Computed values

SOGGA predicts that La3Pd2CuAl3 in P-62m has a density of states within about 0.2 eV of the Fermi energy of 0.589 states/eV per atom.
PBEsol gives a neutral Pt-on-Ga antisite in FePt2Ga in I4/mmm (32-atom cell) a mean radial shift ⟨Δr⟩ of the defect's first neighbours (negative if inward) of 0.004 angstrom and a maximum host-atom displacement of 0.102 angstrom.